Calculated properties

r²SCAN run on MoP in P-6m2, interstitial Li finished: QTAIM atomic charge q(Li) = 0.77 e, Li site moment, m(Li) = 0 μB, V_rel = 7.3 Å³, shortest lithium-phosphorus distance = 2.03 angstrom, shortest lithium-molybdenum distance = 2.48 angstrom